Crystal  Functional  Remark  log10(k∞/s⁻¹) at 200 °C  log10(k∞/s⁻¹) at 300 °C  log10(k∞/s⁻¹) at 400 °C
the gas-phase reaction Hf(NMe2)3(OMe) → HfH(NMe2)3 + HCHO  transition-state theory on r2SCAN-D4//PBE0-D3(BJ)  not checked against measurements; the saddle lies below the separated products  -14.4  -9.6  -6.1
the gas-phase reaction S(OiPr)2 → S(OH)(OiPr) + propene  transition-state theory on PBE0-D3(BJ)  not checked against measurements  -9.3  -5.2  -2.3
gas-phase reaction TaO(OiPr)3 → TaO(OH)(OiPr)2 + propene  transition-state theory on ωB97M(2)//PBE0-D3(BJ)  not checked against measurements  -12.3  -7.5  -4.2
gas-phase reaction Ti(OMe)4 → TiH(OMe)3 + HCHO  transition-state theory on r2SCAN-D4//PBE0-D3(BJ)  not checked against measurements; the saddle lies below the separated products  -12.6  -8.0  -4.7
the gas-phase reaction CoHI → Co + HI  transition-state theory on CCSD(T)//ωB97M-V  not checked against measurements; spin-orbit coupling is treated only roughly; a large T1 diagnostic  -10.9  -6.7  -3.7
the gas-phase reaction GeMe3(NHiPr) → GeHMe3 + HN=CMe2  transition-state theory on ωB97M(2)//PBE0-D3(BJ)  not checked against measurements  -20.4  -14.6  -10.4
gas-phase reaction SiF3(NHEt) → SiF3(NH2) + C2H4  transition-state theory on CCSD(T)//PBE0-D3(BJ)  not checked against measurements  -21.7  -15.5  -11.2
the gas-phase reaction Zr(NHMe)(OMe)3 → ZrH(OMe)3 + HN=CH2  transition-state theory on ωB97M-V//PBE0-D3(BJ)  not checked against measurements; the saddle lies below the separated products  -6.7  -3.3  -0.9
gas-phase reaction BH2(NiPr2) → BH3 + iPrN=CMe2  transition-state theory on PBE0-D3(BJ)  not checked against measurements; the saddle lies below the separated products  -7.1  -3.1  -0.6
gas-phase reaction PH2Et → PH3 + C2H4  transition-state theory on ωB97M(2)//PBE0-D3(BJ)  not checked against measurements  -20.3  -14.3  -10.1
gas-phase reaction GaMe2(NEt2) → GaHMe2 + EtN=CHMe  transition-state theory on CCSD(T)//PBE0-D3(BJ)  not checked against measurements  -3.9  -0.9  1.3
gas-phase reaction SiH2(NEt2)2 → SiH2(NHEt)(NEt2) + C2H4  transition-state theory on PBE0-D3(BJ)  not checked against measurements  -18.6  -13.0  -9.1
gas-phase reaction W(NEtMe)6 → WH(NEtMe)5 + MeN=CHMe  transition-state theory on ωB97M-V//PBE0-D3(BJ)  not checked against measurements  -16.1  -11.0  -7.4
the gas-phase reaction Ge(tBu)4 → GeH(tBu)3 + Me2C=CH2  transition-state theory on ωB97M-V//PBE0-D3(BJ)  not checked against measurements  -28.4  -20.8  -15.5
gas-phase reaction GeCl3(NHEt) → GeCl3(NH2) + C2H4  transition-state theory on ωB97M-V//PBE0-D3(BJ)  not checked against measurements  -19.9  -14.0  -9.8
gas-phase reaction In(iBu)3 → InH(iBu)2 + Me2C=CH2  transition-state theory on r2SCAN-D4//PBE0-D3(BJ)  not checked against measurements  0.3  2.5  4.0